Relaxed structures from a DFT study of Ge on La's site next to interstitial O in La2O3 (P-3m1)

They can include metastable forms and reference structures, such as a clean host or a free molecule. Learned potentials proposed many of the starting structures, and made any amorphous part.

A periodic cell (GeLa47O73, charge +2, net moment 1 μB), relaxed in HSE06:
121
Lattice="0 13.5758 0 11.757 -6.7879 0 0 -6.7879 -12.2783" pbc="T T T"
O 0.076 -4.584 -11.475
O 9.795 -7.921 -11.393
O 5.882 -7.844 -11.405
O 7.812 -4.602 -11.417
O 2.036 -1.164 -11.434
O 9.794 -1.137 -11.421
O 0.019 2.271 -11.42
O 7.849 2.272 -11.377
O 1.947 5.772 -11.435
O 5.815 -1.128 -11.339
O 3.922 2.277 -11.345
O 3.9 -4.532 -11.131
La 1.968 1.115 -10.753
La 9.821 1.134 -10.768
La 0.013 4.531 -10.774
La 7.835 -9.029 -10.749
La 9.826 -5.656 -10.725
La 0.016 -2.283 -10.732
La 7.85 -2.295 -10.715
La 5.884 1.156 -10.689
La 3.899 4.56 -10.713
La 1.878 -5.663 -10.53
La 5.943 -5.691 -10.535
La 3.889 -2.195 -10.523
O 9.769 -3.419 -9.278
O 9.88 -10.194 -9.234
O 3.921 -6.819 -9.153
O 7.832 -6.772 -9.226
O 1.862 -3.367 -9.235
O 5.96 -3.432 -9.178
O 0.003 -0.026 -9.238
O 3.862 -0.036 -9.238
O 7.877 -0.045 -9.207
O 11.751 0.055 -9.249
O 5.895 3.426 -9.187
O 1.93 3.465 -9.249
La 9.838 -7.896 -7.701
La 7.86 -4.552 -7.657
La 5.919 -1.205 -7.71
La 1.942 -1.111 -7.66
La 9.761 -1.099 -7.678
La 0.008 2.291 -7.702
La 3.913 2.252 -7.698
La 7.822 2.262 -7.689
La 11.708 2.31 -7.656
La 1.932 5.651 -7.69
La 3.929 -4.594 -7.614
La 5.862 5.588 -7.641
O 3.907 -2.317 -7.109
O 11.707 -2.239 -7.057
O 5.874 1.07 -7.104
O 1.916 7.951 -7.056
O 11.748 -9.03 -6.978
O 5.901 -5.712 -7.008
O 9.822 -5.655 -7.026
O 7.88 -2.314 -7.012
O 1.956 1.156 -7.049
O 9.769 1.159 -6.995
O 3.869 4.506 -7.027
O 7.905 4.537 -7.034
O 5.913 -1.237 -5.337
O 1.958 -1.106 -5.266
O 3.933 2.238 -5.289
O 0.011 2.259 -5.282
O 1.932 5.714 -5.306
O 9.86 -7.871 -5.179
O 3.922 -4.65 -5.205
O 7.845 -4.575 -5.194
O 9.702 -1.07 -5.186
O 7.761 2.272 -5.244
O 11.723 2.294 -5.188
O 5.861 5.564 -5.226
La 5.849 0.961 -4.667
La 5.899 -5.747 -4.56
La 9.855 -5.606 -4.578
La 3.917 -2.311 -4.596
La 7.832 -2.323 -4.573
La 0.06 -2.235 -4.558
La 11.723 -2.236 -4.594
La 1.98 1.161 -4.569
La 9.743 1.175 -4.571
La 3.779 4.53 -4.602
La 7.935 4.563 -4.634
La 1.897 7.922 -4.584
O 4.009 -0.385 -3.189
O 1.704 3.624 -3.218
O 9.835 -3.401 -3.068
O 5.09 2.811 -3.069
O 1.988 10.218 -3.065
O 5.86 -3.385 -3.02
O 0.198 0.124 -2.999
O 7.647 0.112 -2.961
O 9.684 3.378 -3.029
O 6.127 3.611 -2.974
O 7.738 6.72 -2.999
O 0.045 6.78 -3.043
O 3.949 6.571 -2.942
La 2.036 -1.075 -1.581
La 5.811 -1.093 -1.57
La 0.068 2.303 -1.595
La 1.963 5.592 -1.578
La 0.034 9.049 -1.556
La 7.839 -4.506 -1.537
La 9.809 -1.145 -1.533
La 7.878 2.225 -1.501
La 9.771 5.647 -1.536
La 5.865 5.724 -1.45
La 3.923 9.079 -1.519
O 2.451 1.423 -1.011
O 0.033 11.34 -0.953
O 9.822 -5.644 -0.945
O 11.745 -2.259 -0.864
O 7.821 -2.241 -0.913
O 9.811 1.13 -0.903
O 5.463 1.405 -0.854
O 3.955 4.041 -0.856
O 7.807 4.504 -0.854
O 1.982 7.899 -0.912
O 3.903 -2.27 -0.825
O 5.875 7.942 -0.835
Ge 3.942 2.285 -0.657

A periodic cell (GeLa47O73, charge +1), relaxed in HSE06:
121
Lattice="0 13.5758 0 11.757 -6.7879 0 0 -6.7879 -12.2783" pbc="T T T"
O 0.108 -4.568 -11.499
O 1.974 5.786 -11.467
O 5.882 -7.87 -11.397
O 9.788 -7.917 -11.399
O 7.823 -4.573 -11.407
O 2.023 -1.154 -11.413
O 5.85 -1.14 -11.372
O 9.799 -1.128 -11.418
O 0.017 2.287 -11.405
O 7.861 2.255 -11.392
O 3.938 -4.522 -11.321
O 3.929 2.26 -11.348
La 1.962 1.114 -10.754
La 9.858 1.152 -10.779
La 0.041 4.563 -10.78
La 7.834 -9.044 -10.742
La 9.82 -5.658 -10.732
La 0.007 -2.271 -10.74
La 7.857 -2.283 -10.725
La 5.9 1.132 -10.714
La 3.904 4.548 -10.726
La 5.904 -5.67 -10.597
La 1.972 -5.621 -10.616
La 3.918 -2.248 -10.59
O 9.889 -10.198 -9.266
O 11.738 -6.816 -9.261
O 1.937 3.494 -9.274
O 0.01 6.863 -9.26
O 3.913 -6.755 -9.19
O 7.845 -6.791 -9.209
O 1.945 -3.413 -9.243
O 5.908 -3.446 -9.2
O 9.751 -3.4 -9.245
O 3.906 -0.04 -9.219
O 7.848 -0.037 -9.193
O 5.923 3.42 -9.203
La 9.823 -7.903 -7.698
La 7.843 -4.542 -7.67
La 11.741 -4.49 -7.717
La 1.956 -1.12 -7.682
La 5.892 -1.143 -7.678
La 9.75 -1.104 -7.685
La 3.907 2.253 -7.728
La 7.805 2.251 -7.667
La 11.727 2.279 -7.675
La 1.953 5.658 -7.683
La 3.931 -4.577 -7.615
La 5.879 5.598 -7.642
O 3.915 -2.303 -7.071
O 11.714 -2.228 -7.072
O 1.92 1.143 -7.105
O 5.866 1.117 -7.064
O 3.901 4.515 -7.053
O 5.9 -5.71 -6.999
O 9.807 -5.656 -7.033
O -0.001 -2.256 -7.013
O 7.845 -2.297 -7.016
O 9.771 1.159 -7.005
O 7.892 4.523 -7.011
O 1.93 7.941 -7.029
O 3.866 2.224 -5.385
O 1.951 -1.099 -5.281
O 5.904 -1.145 -5.29
O 0 2.26 -5.298
O 1.967 5.685 -5.292
O 9.835 -7.89 -5.198
O 3.928 -4.639 -5.197
O 7.839 -4.552 -5.207
O 9.701 -1.072 -5.21
O 7.763 2.266 -5.206
O 11.734 2.28 -5.21
O 5.866 5.57 -5.206
La 5.901 -5.736 -4.559
La 9.83 -5.615 -4.587
La 0.046 -2.252 -4.581
La 3.925 -2.299 -4.595
La 7.808 -2.285 -4.58
La 11.725 -2.225 -4.606
La 5.778 1.082 -4.551
La 1.949 1.154 -4.602
La 9.752 1.172 -4.571
La 3.83 4.458 -4.553
La 7.904 4.544 -4.599
La 1.914 7.9 -4.581
O 3.993 -0.418 -3.154
O 1.645 3.644 -3.185
O 9.836 -3.396 -3.07
O 9.734 3.394 -3.058
O 0.024 6.793 -3.066
O 1.978 10.223 -3.071
O 5.871 -3.393 -3.034
O 0.17 0.111 -3.025
O 5.841 3.365 -2.963
O 7.786 6.732 -3.042
O 7.682 0.083 -2.94
O 4.582 2.642 -2.854
O 3.936 6.598 -2.94
La 2.064 -1.062 -1.607
La 5.826 -1.106 -1.558
La 0.096 2.325 -1.62
La 1.969 5.594 -1.567
La 0.025 9.065 -1.554
La 7.852 -4.518 -1.545
La 9.795 -1.135 -1.541
La 7.839 2.229 -1.505
La 5.86 5.663 -1.49
La 9.799 5.66 -1.549
La 3.929 9.056 -1.528
O 2.512 1.451 -1.146
O 9.843 -5.639 -0.948
O 7.823 -2.259 -0.906
O 11.739 -2.24 -0.856
O 9.809 1.139 -0.901
Ge 4.054 2.335 -0.946
O 7.826 4.508 -0.898
O 1.971 7.904 -0.906
O 5.882 7.91 -0.867
O 0.043 11.351 -0.943
O 3.911 -2.294 -0.827
O 5.577 1.352 -0.827
O 3.969 4.146 -0.823

A periodic cell (GeLa47O73, charge -1), relaxed in HSE06:
121
Lattice="0 13.5758 0 11.757 -6.7879 0 0 -6.7879 -12.2783" pbc="T T T"
O 7.909 -4.562 -11.456
O 3.849 2.226 -11.456
O 5.948 -7.888 -11.402
O 9.805 -7.843 -11.416
O 3.92 -4.533 -11.389
O 9.852 -1.183 -11.42
O 1.953 -1.055 -11.416
O 5.81 -1.1 -11.402
O 7.837 2.255 -11.389
O 1.906 5.605 -11.421
O 0 -4.602 -11.308
La 5.918 -5.641 -10.753
La 5.84 1.147 -10.753
La 7.872 -9.044 -10.743
La 1.984 -5.711 -10.742
La 0.001 -2.278 -10.687
La 3.887 -2.256 -10.743
La 7.801 -2.261 -10.702
La 9.774 1.077 -10.742
La 3.957 4.527 -10.702
La 9.771 -5.657 -10.61
La 1.987 1.131 -10.61
La 0 4.535 -10.611
O 0.001 2.258 -10.349
O 5.927 -3.392 -9.258
O 5.831 3.396 -9.258
O 9.764 -10.127 -9.242
O 3.968 -6.836 -9.245
O 7.833 -6.724 -9.243
O 1.994 -3.339 -9.242
O 7.789 -0.049 -9.245
O 3.925 0.064 -9.244
O 0 6.672 -9.227
O 9.493 -3.278 -9.12
O 0 -0.284 -9.077
O 2.265 3.51 -9.12
La 0 8.995 -7.787
La 9.847 -7.974 -7.656
La 3.907 -4.513 -7.689
La 7.832 -4.48 -7.674
La 1.911 -1.186 -7.656
La 9.77 -1.166 -7.67
La 5.89 -1.084 -7.662
La 0 2.19 -7.721
La 3.926 2.308 -7.674
La 7.851 2.275 -7.689
La 1.988 5.622 -7.67
La 5.868 5.704 -7.662
O 9.793 -5.665 -7.061
O 1.965 1.123 -7.061
O 9.763 1.111 -7.133
O 0 4.429 -7.105
O 1.995 7.899 -7.133
O 5.864 -5.625 -7.009
O 0 -2.346 -6.994
O 3.966 -2.246 -7.05
O 5.893 1.163 -7.009
O 7.792 4.542 -7.05
O 7.783 -2.239 -6.935
O 3.975 4.549 -6.935
O 0 8.96 -5.534
O 3.868 -4.543 -5.263
O 9.808 -1.114 -5.259
O 7.89 2.245 -5.263
O 1.95 5.674 -5.259
O 9.848 -7.949 -5.248
O 7.849 -4.52 -5.206
O 1.91 -1.161 -5.248
O 5.951 -1.042 -5.155
O 0 2.125 -5.19
O 3.909 2.268 -5.206
O 5.807 5.746 -5.155
La 9.776 -5.715 -4.587
La 5.846 -5.581 -4.577
La 3.951 -2.236 -4.582
La 7.874 -2.248 -4.554
La 1.982 1.073 -4.587
La 5.912 1.207 -4.577
La 0 4.447 -4.593
La 3.884 4.54 -4.554
La 7.807 4.552 -4.582
La 0 -2.413 -4.524
La 9.879 1.152 -4.548
La 1.878 7.94 -4.548
O 5.865 -3.393 -3.082
O 5.893 3.395 -3.082
O 0 9.019 -3.11
O 9.823 -3.405 -3.039
O 3.861 -0.001 -3.039
O 1.935 3.383 -3.039
O 9.35 3.663 -3.044
O 0.001 6.209 -3.031
O 7.896 6.786 -3.038
O 2.408 10.451 -3.044
O 0.001 -0.243 -2.904
O 8.071 0.111 -2.938
O 3.687 6.899 -2.939
La 7.851 -4.538 -1.551
La 1.989 -1.216 -1.566
La 9.894 -1.126 -1.557
La 3.907 2.25 -1.551
La 7.909 2.328 -1.57
La 9.769 5.572 -1.566
La 1.864 5.662 -1.557
La 3.849 9.116 -1.57
La 5.915 -1.115 -1.527
La 0.001 2.215 -1.506
La 5.843 5.673 -1.527
Ge 0 9.041 -1.384
O 9.793 -5.689 -0.872
O 7.876 -2.267 -0.916
O 1.965 1.099 -0.872
O 5.901 1.156 -0.933
O 3.882 4.521 -0.916
O 5.857 7.944 -0.933
O 4.003 -2.223 -0.814
O 10.287 1.404 -0.812
O 0.001 4.42 -0.77
O 7.755 4.565 -0.814
O 1.471 8.192 -0.812
O 0 10.739 -0.818

A periodic cell (GeLa47O73, charge +2, net moment 1 μB), relaxed in DD-r2SCAN (22.5% exact exchange):
121
Lattice="0 13.59 0 11.7693 -6.795 0 0 -6.795 -12.2225" pbc="T T T"
O 5.886 -7.85 -11.354
O 0.075 -4.592 -11.417
O 7.813 -4.606 -11.369
O 2.034 -1.17 -11.375
O 9.798 -1.146 -11.378
O 0.01 2.269 -11.366
O 1.947 5.774 -11.381
O 9.806 -7.931 -11.34
O 5.817 -1.133 -11.289
O 3.923 2.277 -11.295
O 7.854 2.273 -11.326
O 3.895 -4.534 -11.089
La 7.839 -9.04 -10.697
La 9.828 -5.665 -10.675
La 0.011 -2.288 -10.679
La 7.853 -2.299 -10.67
La 1.965 1.117 -10.699
La 9.825 1.128 -10.717
La 0.007 4.533 -10.721
La 3.905 4.56 -10.661
La 5.887 1.156 -10.638
La 1.883 -5.674 -10.48
La 5.938 -5.695 -10.485
La 3.892 -2.203 -10.469
O 9.874 -10.208 -9.19
O 7.845 -6.784 -9.182
O 1.868 -3.38 -9.185
O 9.776 -3.42 -9.236
O 0.007 -0.026 -9.191
O 3.869 -0.027 -9.196
O 7.889 -0.046 -9.18
O 11.752 0.037 -9.207
O 5.898 3.436 -9.159
O 1.934 3.453 -9.208
O 3.922 -6.824 -9.119
O 5.956 -3.435 -9.146
La 9.841 -7.908 -7.668
La 5.924 -1.204 -7.689
La 9.776 -1.107 -7.652
La 0.011 2.282 -7.667
La 3.917 2.253 -7.677
La 7.84 2.266 -7.666
La 1.934 5.65 -7.658
La 3.927 -4.596 -7.592
La 7.87 -4.557 -7.625
La 1.939 -1.111 -7.628
La 11.723 2.307 -7.622
La 5.867 5.595 -7.611
O 3.91 -2.316 -7.089
O 5.888 1.074 -7.092
O 5.904 -5.716 -6.985
O 9.831 -5.664 -6.995
O 7.885 -2.316 -6.989
O 11.722 -2.251 -7.027
O 1.965 1.156 -7.013
O 9.782 1.154 -6.968
O 3.875 4.51 -6.999
O 7.905 4.54 -7.002
O 1.917 7.949 -7.03
O 11.756 -9.044 -6.949
O 5.916 -1.238 -5.317
O 3.95 2.244 -5.268
O 1.94 5.711 -5.274
O 9.861 -7.887 -5.152
O 3.922 -4.65 -5.185
O 7.853 -4.579 -5.165
O 1.956 -1.109 -5.235
O 9.715 -1.079 -5.163
O 0.015 2.251 -5.246
O 7.778 2.273 -5.218
O 11.74 2.29 -5.156
O 5.863 5.573 -5.193
La 5.865 0.963 -4.656
La 3.919 -2.314 -4.579
La 11.735 -2.246 -4.571
La 3.789 4.523 -4.568
La 7.933 4.561 -4.603
La 1.906 7.921 -4.553
La 5.901 -5.747 -4.535
La 9.864 -5.62 -4.547
La 7.837 -2.324 -4.547
La 0.054 -2.239 -4.528
La 2 1.163 -4.531
La 9.758 1.168 -4.543
O 4.001 -0.368 -3.182
O 1.72 3.611 -3.202
O 9.847 -3.403 -3.05
O 5.859 -3.39 -3.017
O 0.179 0.107 -2.982
O 7.66 0.101 -2.959
O 5.057 2.703 -2.984
O 9.7 3.381 -3.018
O 6.027 3.591 -3.006
O 7.752 6.728 -2.991
O 0.034 6.777 -3.03
O 1.994 10.226 -3.047
O 3.942 6.598 -2.936
La 2.035 -1.08 -1.578
La 5.812 -1.091 -1.566
La 0.069 2.3 -1.591
La 1.964 5.593 -1.569
La 0.025 9.055 -1.557
La 7.845 -4.514 -1.539
La 9.816 -1.149 -1.539
La 7.87 2.226 -1.508
La 5.862 5.722 -1.454
La 9.784 5.652 -1.546
La 3.921 9.084 -1.524
O 2.461 1.429 -1.017
O 0.032 11.347 -0.954
O 9.831 -5.651 -0.947
O 11.756 -2.266 -0.863
O 7.822 -2.244 -0.918
O 9.804 1.133 -0.911
O 3.958 4.042 -0.855
O 7.801 4.501 -0.876
O 1.976 7.901 -0.913
O 3.908 -2.273 -0.827
O 5.458 1.409 -0.837
O 5.879 7.943 -0.842
Ge 3.943 2.292 -0.663

A periodic cell (GeLa47O73, charge +1), relaxed in DD-r2SCAN (22.5% exact exchange):
121
Lattice="0 13.59 0 11.7693 -6.795 0 0 -6.795 -12.2225" pbc="T T T"
O 0.102 -4.579 -11.434
O 7.825 -4.581 -11.353
O 2.021 -1.163 -11.352
O 9.803 -1.136 -11.366
O 1.97 5.786 -11.404
O 5.885 -7.877 -11.343
O 9.799 -7.931 -11.339
O 3.938 -4.53 -11.272
O 5.85 -1.146 -11.319
O 0.01 2.282 -11.346
O 3.929 2.261 -11.292
O 7.864 2.254 -11.339
La 7.839 -9.058 -10.686
La 9.823 -5.669 -10.675
La 0.004 -2.279 -10.68
La 7.859 -2.289 -10.673
La 1.961 1.113 -10.694
La 5.901 1.131 -10.66
La 9.856 1.144 -10.72
La 3.908 4.549 -10.668
La 0.031 4.559 -10.719
La 1.974 -5.632 -10.566
La 5.904 -5.678 -10.543
La 3.92 -2.256 -10.534
O 9.879 -10.213 -9.214
O 7.852 -6.803 -9.164
O 11.752 -6.827 -9.209
O 1.945 -3.425 -9.193
O 5.908 -3.447 -9.16
O 9.76 -3.404 -9.205
O 3.911 -0.037 -9.178
O 7.859 -0.035 -9.162
O 11.767 0.058 -9.206
O 5.924 3.426 -9.168
O 1.936 3.48 -9.228
O 3.917 -6.765 -9.149
La 9.827 -7.917 -7.662
La 11.756 -4.507 -7.68
La 9.763 -1.111 -7.654
La 3.908 2.252 -7.705
La 1.949 5.659 -7.652
La 3.929 -4.582 -7.585
La 7.851 -4.548 -7.633
La 1.951 -1.122 -7.646
La 5.896 -1.145 -7.649
La 7.816 2.253 -7.635
La 11.737 2.274 -7.635
La 5.88 5.604 -7.608
O 1.925 1.139 -7.07
O 11.763 -9.06 -6.98
O 5.903 -5.716 -6.969
O 9.813 -5.667 -6.999
O 3.915 -2.306 -7.045
O 7.85 -2.3 -6.988
O 11.725 -2.241 -7.04
O 5.874 1.116 -7.04
O 9.778 1.156 -6.97
O 3.901 4.52 -7.026
O 7.893 4.526 -6.975
O 1.929 7.943 -6.998
O 3.873 2.227 -5.368
O 5.905 -1.148 -5.263
O 0.003 2.251 -5.26
O 1.963 5.685 -5.262
O 9.838 -7.906 -5.164
O 3.927 -4.643 -5.169
O 7.845 -4.557 -5.173
O 1.947 -1.103 -5.247
O 9.712 -1.08 -5.181
O 7.769 2.268 -5.169
O 11.746 2.275 -5.172
O 5.866 5.575 -5.168
La 9.839 -5.627 -4.553
La 3.924 -2.304 -4.572
La 11.734 -2.237 -4.58
La 1.967 1.156 -4.558
La 7.904 4.545 -4.565
La 5.902 -5.739 -4.529
La 0.041 -2.258 -4.546
La 7.812 -2.285 -4.549
La 5.777 1.082 -4.527
La 9.759 1.166 -4.538
La 3.829 4.455 -4.526
La 1.918 7.9 -4.547
O 1.658 3.629 -3.173
O 3.984 -0.398 -3.149
O 5.867 -3.395 -3.022
O 9.847 -3.401 -3.049
O 0.153 0.094 -2.999
O 5.82 3.355 -2.956
O 9.749 3.393 -3.036
O 7.796 6.742 -3.025
O 0.018 6.785 -3.043
O 1.983 10.229 -3.048
O 7.696 0.071 -2.933
O 3.928 6.618 -2.931
O 4.561 2.629 -2.834
La 2.059 -1.068 -1.597
La 5.828 -1.106 -1.552
La 0.094 2.318 -1.609
La 1.968 5.593 -1.557
La 9.809 5.663 -1.55
La 7.856 -4.526 -1.544
La 9.805 -1.143 -1.54
La 7.841 2.226 -1.505
La 5.857 5.664 -1.49
La 0.019 9.068 -1.55
La 3.925 9.063 -1.528
O 2.518 1.453 -1.138
O 9.849 -5.647 -0.944
O 7.825 -2.263 -0.906
O 9.81 1.135 -0.9
Ge 4.053 2.334 -0.942
O 7.823 4.506 -0.908
O 1.968 7.905 -0.902
O 5.883 7.913 -0.871
O 0.041 11.356 -0.938
O 3.913 -2.294 -0.825
O 11.751 -2.252 -0.85
O 5.57 1.356 -0.829
O 3.969 4.137 -0.823

A periodic cell (GeLa47O73, charge -1), relaxed in DD-r2SCAN (22.5% exact exchange):
121
Lattice="0 13.59 0 11.7693 -6.795 0 0 -6.795 -12.2225" pbc="T T T"
O 5.947 -7.901 -11.351
O 9.813 -7.853 -11.365
O 7.916 -4.571 -11.403
O 9.863 -1.186 -11.368
O 1.956 -1.058 -11.365
O 5.822 -1.106 -11.351
O 3.853 2.224 -11.403
O 1.906 5.609 -11.368
O 0 -4.604 -11.261
O 3.925 -4.54 -11.339
O 7.844 2.255 -11.339
La 7.876 -9.055 -10.693
La 1.984 -5.715 -10.691
La 5.921 -5.651 -10.703
La 3.893 -2.26 -10.693
La 7.812 -2.267 -10.655
La 5.848 1.144 -10.703
La 9.785 1.08 -10.691
La 3.957 4.528 -10.655
La 9.787 -5.663 -10.56
La 0 -2.28 -10.641
La 1.982 1.132 -10.56
La 0 4.532 -10.559
O 0 2.258 -10.347
O 9.774 -10.145 -9.209
O 3.967 -6.842 -9.206
O 7.835 -6.746 -9.196
O 5.931 -3.398 -9.217
O 1.995 -3.35 -9.209
O 3.934 0.049 -9.196
O 7.802 -0.047 -9.205
O 5.838 3.397 -9.217
O 0 6.691 -9.187
O 9.527 -3.297 -9.087
O 0 -0.259 -9.05
O 2.242 3.498 -9.087
La 0 9.005 -7.771
La 3.911 -4.524 -7.663
La 0 2.195 -7.698
La 7.858 2.271 -7.663
La 9.852 -7.981 -7.63
La 7.839 -4.491 -7.64
La 1.917 -1.186 -7.63
La 9.78 -1.163 -7.642
La 5.894 -1.091 -7.638
La 3.93 2.304 -7.64
La 1.989 5.632 -7.642
La 5.875 5.704 -7.638
O 9.774 1.112 -7.107
O 0 4.438 -7.082
O 1.995 7.907 -7.107
O 9.802 -5.673 -7.034
O 5.871 -5.636 -6.981
O 0 -2.344 -6.981
O 3.967 -2.254 -7.026
O 1.967 1.122 -7.034
O 5.898 1.159 -6.981
O 7.802 4.541 -7.026
O 7.795 -2.247 -6.914
O 3.974 4.548 -6.914
O 0 8.975 -5.521
O 9.857 -7.958 -5.225
O 3.872 -4.552 -5.237
O 7.856 -4.529 -5.172
O 1.911 -1.163 -5.225
O 9.816 -1.114 -5.236
O 0 2.129 -5.175
O 7.897 2.243 -5.237
O 3.913 2.266 -5.171
O 1.953 5.681 -5.235
O 5.957 -1.05 -5.135
O 5.812 5.745 -5.135
La 9.791 -5.724 -4.562
La 3.954 -2.243 -4.565
La 1.978 1.071 -4.562
La 0 4.453 -4.578
La 7.815 4.552 -4.565
La 5.847 -5.596 -4.549
La 0 -2.423 -4.5
La 7.884 -2.249 -4.529
La 5.922 1.199 -4.549
La 9.898 1.159 -4.521
La 3.885 4.546 -4.529
La 1.871 7.954 -4.521
O 5.862 -3.395 -3.063
O 5.907 3.4 -3.063
O 0 9.027 -3.096
O 9.84 -3.405 -3.029
O 3.873 -0.014 -3.026
O 1.929 3.39 -3.029
O 9.379 3.652 -3.045
O 0 6.237 -3.033
O 7.896 6.781 -3.026
O 2.39 10.447 -3.045
O 0 -0.223 -2.905
O 8.059 0.1 -2.934
O 3.71 6.895 -2.934
La 7.857 -4.544 -1.554
La 1.986 -1.221 -1.564
La 9.902 -1.125 -1.556
La 3.912 2.251 -1.554
La 7.918 2.325 -1.57
La 9.782 5.574 -1.564
La 1.867 5.67 -1.556
La 3.851 9.12 -1.57
La 5.917 -1.12 -1.537
La 0 2.218 -1.514
La 5.852 5.675 -1.537
Ge 0 9.048 -1.38
O 9.802 -5.698 -0.88
O 7.884 -2.27 -0.922
O 1.967 1.097 -0.88
O 5.907 1.155 -0.937
O 3.885 4.525 -0.922
O 5.862 7.95 -0.937
O 3.999 -2.231 -0.819
O 10.303 1.408 -0.82
O 0 4.43 -0.776
O 7.77 4.564 -0.819
O 1.466 8.203 -0.82
O 0 10.742 -0.827

A periodic cell (GeLa47O73, charge +2, net moment 1 μB), relaxed in r2SCAN:
121
Lattice="0 13.632 0 11.8057 -6.816 0 0 -6.816 -12.2535" pbc="T T T"
O 9.837 -7.952 -11.366
O 5.906 -7.875 -11.385
O 0.078 -4.603 -11.447
O 7.835 -4.617 -11.4
O 2.036 -1.168 -11.398
O 9.825 -1.15 -11.408
O 0.008 2.281 -11.391
O 7.88 2.278 -11.353
O 1.957 5.796 -11.413
O 5.839 -1.14 -11.326
O 3.939 2.282 -11.326
O 3.909 -4.544 -11.147
La 7.863 -9.067 -10.722
La 9.856 -5.678 -10.699
La 0.012 -2.292 -10.702
La 7.875 -2.307 -10.699
La 1.972 1.125 -10.722
La 9.859 1.132 -10.742
La 5.907 1.153 -10.67
La 0.009 4.553 -10.746
La 3.92 4.573 -10.688
La 1.9 -5.685 -10.514
La 5.95 -5.71 -10.513
La 3.905 -2.214 -10.503
O 9.8 -3.429 -9.257
O 9.905 -10.237 -9.212
O 7.867 -6.805 -9.202
O 1.882 -3.393 -9.212
O 5.969 -3.449 -9.17
O 0.009 -0.02 -9.208
O 3.888 -0.021 -9.219
O 7.911 -0.048 -9.201
O 11.792 0.037 -9.236
O 1.949 3.465 -9.233
O 5.913 3.453 -9.181
O 3.939 -6.837 -9.145
La 9.869 -7.934 -7.685
La 5.942 -1.198 -7.705
La 9.806 -1.114 -7.676
La 0.014 2.286 -7.685
La 3.935 2.265 -7.701
La 7.871 2.273 -7.69
La 1.944 5.669 -7.677
La 3.944 -4.606 -7.609
La 7.893 -4.57 -7.645
La 1.947 -1.11 -7.648
La 11.765 2.314 -7.646
La 5.887 5.613 -7.626
O 3.923 -2.317 -7.102
O 5.909 1.089 -7.105
O 11.795 -9.07 -6.97
O 5.924 -5.734 -6.995
O 9.862 -5.682 -7.009
O 7.905 -2.322 -7.005
O 11.762 -2.26 -7.048
O 1.979 1.165 -7.025
O 9.82 1.155 -6.993
O 3.891 4.524 -7.01
O 7.925 4.553 -7.013
O 1.929 7.975 -7.046
O 5.937 -1.225 -5.323
O 0.018 2.255 -5.255
O 3.963 2.255 -5.275
O 1.948 5.731 -5.286
O 9.883 -7.918 -5.164
O 3.939 -4.66 -5.195
O 7.878 -4.589 -5.177
O 1.96 -1.107 -5.248
O 9.749 -1.085 -5.181
O 7.821 2.276 -5.238
O 11.782 2.298 -5.174
O 5.883 5.591 -5.19
La 5.897 0.988 -4.654
La 9.892 -5.642 -4.555
La 3.933 -2.314 -4.588
La 7.862 -2.326 -4.558
La 11.774 -2.253 -4.582
La 9.801 1.169 -4.556
La 3.804 4.534 -4.564
La 7.95 4.565 -4.602
La 1.918 7.947 -4.561
La 5.922 -5.76 -4.541
La 0.052 -2.247 -4.54
La 2.004 1.164 -4.529
O 4.007 -0.38 -3.18
O 1.726 3.631 -3.211
O 9.88 -3.413 -3.056
O 1.998 10.261 -3.054
O 5.88 -3.396 -3.021
O 0.172 0.105 -2.993
O 7.692 0.1 -2.965
O 9.733 3.388 -3.027
O 5.953 3.543 -3.037
O 0.031 6.801 -3.038
O 7.784 6.752 -3.002
O 4.986 2.595 -2.929
O 3.947 6.629 -2.944
La 2.045 -1.085 -1.586
La 5.832 -1.105 -1.575
La 0.067 2.311 -1.597
La 1.966 5.619 -1.571
La 9.816 5.671 -1.554
La 0.022 9.088 -1.561
La 7.871 -4.531 -1.544
La 9.845 -1.15 -1.544
La 7.889 2.23 -1.519
La 5.878 5.728 -1.472
La 3.933 9.108 -1.531
O 2.469 1.439 -1.058
O 0.031 11.385 -0.953
O 9.864 -5.668 -0.947
O 7.85 -2.254 -0.918
O 11.792 -2.271 -0.863
O 9.831 1.14 -0.911
O 3.968 4.087 -0.86
O 7.822 4.511 -0.894
O 1.979 7.931 -0.913
O 5.898 7.96 -0.852
O 3.921 -2.284 -0.829
O 5.494 1.4 -0.833
Ge 3.964 2.315 -0.714
